Simulation summary

[r2SCAN] RuTcY (Imma, no. 74): modulus of rigidity = 35 GPa, Young modulus = 99 GPa
[Boltzmann equation in r2SCAN+rVV10] Re₅NbTe₈ (P1, no. 1), temperature: 300: r2SCAN BTE lattice thermal conductivity at 300 K, averaged over x, y and z = 6.07 W/m·K, lattice thermal conductivity along the least conductive direction at 300 K (BTE, r2SCAN) = 5.66 W/m·K, κ_L,max/κ_L,min at 300 K (r2SCAN, BTE) = 1.13, r2SCAN BTE mode-averaged phonon linewidth normalized by frequency at 300 K = 0.57 %, Wigner coherence term as a fraction of the total lattice thermal conductivity at 300 K (r2SCAN, Boltzmann transport) = 0.73 %